First-principles data

amorphous InGaZnO4 (cooled at 270 K/ps), O atom (bonded to 3 Ga; 3.38 Å from the defect) at an O vacancy (charge 0; the missing O was bonded to 1 In, 1 Ga and 2 Zn; nearest metals Zn at 1.8 Å, Ga at 1.9 Å, In at 2.0 Å, Zn at 2.5 Å and Zn at 3.7 Å) by LAK on r2SCAN geometries (remark: such values missed their lab check; a learned potential made the glass) => ¹⁷O NMR quadrupolar coupling parameter C_Q 4.34 MHz